Calculations on layered perovskite Sr2Nb2O7 (Cmc2_1) with LAK (remark: doubtful: it includes the strain energy of another functional's geometry) yield a ΔH_f of -3.2 eV atom⁻¹.